DFT results

Formula & Case & Functional & Remark & Result \\
\hline
a-InGaO (In:Ga = 3:1) & O atom (bonded to 2 In and 2 Ga; 3.53 Å from the defect) at interstitial H (charge -1; as a hydroxyl; nearest metals In at 2.4 Å, In at 2.5 Å, In at 2.6 Å, Ga at 2.9 Å and In at 2.9 Å) & LAK on r2SCAN geometries & such values missed their lab check; a learned potential made the glass; it may ionize in a larger cell; metals trap two of the electrons, and in HSE06 such forms are almost never as stable as charge +1 & ¹⁷O NMR quadrupolar coupling parameter C_Q -3.44 MHz \\
underdense amorphous InGaZnO4 of density 5.24 g/cm³ & O atom (bonded to 3 In and 1 Zn; to 3 In without the defect; 3.29 Å from the defect) at an O vacancy holding one H (charge -1; as H on metal; the missing O was bonded to 1 In, 1 Ga and 1 Zn; nearest metals Zn at 1.5 Å, Ga at 1.9 Å, In at 2.2 Å, Zn at 2.7 Å and In at 3.1 Å) & LAK on r2SCAN geometries & such values missed their lab check; a learned potential made the glass; metals trap two of the electrons, and in HSE06 such forms are almost never as stable as charge +1 & ¹⁷O NMR quadrupolar coupling parameter C_Q -2.58 MHz \\
bare Mo(110) & reaction Mo(NtBu)2(NMe2)2 → Mo(NtBu)2(NMe2)* + NMe2* (Mo(NtBu)2(NMe2)2 = bis(tert-butylimido)bis(dimethylamido)molybdenum) at a full inhibitor layer of butanal (bound by butanal → C4H7O* + ½ H2; 5.9 per nm²), 1.54 nm² cell & optB88-vdW//r2SCAN+rVV10 & not checked against measurements; a structure isn't fully relaxed; from a constrained structure, not a true saddle & apparent activation energy relative to the separated reactants 4.10 eV; activation energy from the adsorbed state 5.03 eV; ETS(inhibited) − ETS(uninhibited), each at its best site 8.12 eV \\
interstitial H near the interface of SiO2 on Si0.75Ge0.25(001) strained to Si & 3.9 Å into the Si0.75Ge0.25 from interface 2, bonded to 2 Si at charge +1, bonded to 1 Si at charge -1 & DFT-HSE06 & one site in one model; a metastable level; this method missed its lab check & +1/0 CTL relative to the Si0.75Ge0.25 VBM 0.59 eV; E_CBM(Si0.75Ge0.25) − ε(+1/0) 0.33 eV; E(+1/0) − EV, with EV of amorphous SiO2 4.99 eV; EC − Et (+1/0, a-SiO2) 2.48 eV; 0/-1 CTL relative to the Si0.75Ge0.25 VBM 0.38 eV; E_CBM(Si0.75Ge0.25) − ε(0/-1) 0.54 eV \\
layer of C adatoms on the (0001) surface of Ti5Si3 with mixed Si-Ti termination & lateral cell area: 1.44 nm² & optB88-vdW//rev-vdW-DF2 & not checked against measurements; the surface itself rearranges; lies above a mixture of thinner and denser layers in rev-vdW-DF2; its magnetic state may differ from rev-vdW-DF2's; the program warned about an electronic state & average formation energy per adsorbate with respect to CH4 and H2 gases, 12.5 adsorbates/nm² 1.23 eV \\
extra H atom at an interstitial site near the amorphous HfO2/amorphous Al2O3 interface & d = 0.8 Å from interface 2 into a-Al2O3, bonding: 1 O (q = +1), 2 Hf (q = -1), EF = VBM of a-HfO2, reference: molecular H2 & HISS & one site in one model; not converged with the cell's size; not checked against measurements & formation energy of the -1 charge state 4.26 eV \\
added fluorine atom in amorphous Ti37Al27C36 & in one cell, at the most stable site, with nearby atoms Al 1.82, Ti 2.12, Ti 2.16 Å away, without zero-point energy & DFT-r2SCAN & not checked against measurements; a cell of the glass isn't fully settled; a learned potential made the glass & energy of solution per solute atom at the most favorable site with respect to gas-phase F2 -4.29 eV \\
gas-phase dissociation Ni(OMe) → Ni + OCH3 & - & B2GP-PLYP-D3(BJ)//ωB97X-D3(BJ) & not checked against measurements; spin-contaminated; an electronic state is unsure & bond dissociation energy at 0 K 1.97 eV \\
V_O with added H near the a-HfO2/a-InGaZnO4 interface & in the amorphous InGaZnO4, 1.0 Å away from interface 1 & DFT-HSE06 & one site in one model; the passivant doesn't stay bonded at the defect; its depth differs with its charge & net spin magnetic moment in charge state +1 0.00 μ_B; d_min of the H atom (bond to O, q = +1) 0.983 Å; IAO atomic charge of H for the defect in charge state +1 0.39 e \\
AlN & Ir at the Al position, each chemical potential set to the energy per atom of the pure element & rev-vdW-DF2 with HSE06 band edges & not checked against measurements & formation energy (EF = Eg/2) 7.77 eV; thermodynamically stable charge state at EF = E_VBM + Eg/2 0.00 e \\
the reaction MoCl4* → MoCl3* + Cl* on Si-terminated hexagonal MoSi2(10-11) & - & optB88-vdW//rev-vdW-DF2 & this method puts whole depositions too far uphill; the surface itself rearranges & reaction energy at infinite separation of the adsorbed species -1.09 eV \\
Hf atom adsorbed on the surface of a freestanding 1T-SnS2 monolayer & - & r2SCAN+rVV10 & depends on the cell's size; the same atoms are lower as another defect; not checked against measurements & binding energy of the free neutral atom to the sheet (positive if bound) 6.79 eV \\
W (110), bare & reaction Hf(OtBu)4 → C16H35HfO4* + H* (by C-H scission; Hf(OtBu)4 = tetrakis(tert-butoxo)hafnium) at a full inhibitor layer of bis(dimethylamino)dimethylsilane (bound by SiMe2(NMe2)2 → SiC4H12N* + C2H6N*; 1.3 per nm²), cell footprint 1.48 nm², gas pressure set to 10 Pa & transition-state theory on r2SCAN+rVV10 & not checked against measurements; assumes that the H is carried off; the inhibitors move aside, over an unknown barrier; with estimated vibrations & log10(net TOF / s⁻¹) at 150 °C, without competing reactions -12.5; log10(net TOF / s⁻¹) at 250 °C, without competing reactions -11.5; log10(net TOF / s⁻¹) at 350 °C, without competing reactions -10.8 \\
gas-phase reaction SbH2(NiPr2) → SbH3 + iPrN=CMe2 & - & ωB97M(2)//PBE0-D3(BJ) & not checked against measurements & reaction enthalpy at 298 K 44.6 kJ mol⁻¹ \\
bare Ru(0001) & surface Ru atom (bonded to H and 9 Ru, and to C of the adsorbate; level with the adsorbate-free surface's top heavy atom) beside intact adsorbed butanal, coverage 0.99 per nm² & r2SCAN ΔSCF on r2SCAN+rVV10 geometries & its lab check passed, but had no case like this & Ru 3d5/2 binding energy (referenced to the Fermi level, calibrated to one measured line) 279.78 eV; Ru 3d5/2 CLS relative to the substrate component -0.22 eV; ΔBE_initial(Ru 3d5/2) vs. substrate peak -0.22 eV; Ru 3d5/2 final-state shift vs. the substrate line 0.00 eV \\
zinc blende GaN with Hf on 18.8% of the cation sites and compensating vacancies on 6.25% of the cation sites & stress-free, one quasi-random Ga36Hf9N48 cell & DFT (LDA) & not checked against measurements & lattice parameter a 4.528 Å \\